We ran HISS on PdCaBa (P21/m, monoclinic) and found that its wavenumber of the lowest-lying optical phonon at the Brillouin zone centre (negative if imaginary) is 57.15 cm⁻¹.

We ran DFT-PBEsol on calcium pyroantimonate (Ca2Sb2O7) (C2/m, monoclinic) and found that its wavenumber of the lowest-lying optical phonon at the Brillouin zone centre (negative if imaginary) is 81.39 cm⁻¹.

We ran PET-OMat-S+D3(BJ) (machine-learned potential) on ordered Sc0.75Ga0.25N (I4/mmm, tetragonal) and found that its wavenumber of the lowest-lying optical phonon at the Brillouin zone centre (negative if imaginary) is 99.49 cm⁻¹.

When Ca4LiP3N6 (Im-3m, cubic) is calculated with SevenNet-0 (machine-learned potential), the wavenumber of the lowest-lying optical phonon at the Brillouin zone centre (negative if imaginary) is -347.6 cm⁻¹.